Q: What does PBEsol give for HoPtSi (space group Pnma)?
A: The square-wire resistivity ρ (w = 8 nm, T = 300 K) is 33.7 μΩ cm.

Q: What does PBEsol give for Ca2ScPt7P3 (space group I-4m2)?
A: The square-wire resistivity ρ (w = 8 nm, T = 300 K) is 63.1 μΩ cm.

Task: estimate the PBEsol result for ScSnO2 (space group R-3m).
Answer: square-wire resistivity ρ (w = 8 nm, T = 300 K) 17.4 μΩ cm

Q: What does PBEsol give for La5Ni2Al3 (space group Cmcm)?
A: The square-wire resistivity ρ (w = 8 nm, T = 300 K) is 190.8 μΩ cm.

Q: What does PBEsol give for BaPtAs2 (space group Cmcm)?
A: The square-wire resistivity ρ (w = 8 nm, T = 300 K) is 32.7 μΩ cm.

Task: estimate the PBEsol result for TiN.
Answer: square-wire resistivity ρ (w = 8 nm, T = 300 K) 18.2 μΩ cm

Task: estimate the PBEsol result for Ti3ZnO (space group P4/mbm).
Answer: square-wire resistivity ρ (w = 8 nm, T = 300 K) 86.5 μΩ cm

Task: estimate the PBEsol result for Zr4N5 (space group C2/m).
Answer: square-wire resistivity ρ (w = 8 nm, T = 300 K) 63.7 μΩ cm

Task: estimate the PBEsol result for Sc5O5N (space group C2/m).
Answer: square-wire resistivity ρ (w = 8 nm, T = 300 K) 24.3 μΩ cm

Q: What does PBEsol give for CaCu5 (space group P6/mmm)?
A: The square-wire resistivity ρ (w = 8 nm, T = 300 K) is 10.3 μΩ cm.

Q: What does PBEsol give for TaSe (space group R-3m)?
A: The square-wire resistivity ρ (w = 8 nm, T = 300 K) is 86.3 μΩ cm.

Q: What does PBEsol give for ordered Hf0.8Zr0.2N (space group I4/m)?
A: The square-wire resistivity ρ (w = 8 nm, T = 300 K) is 17.1 μΩ cm.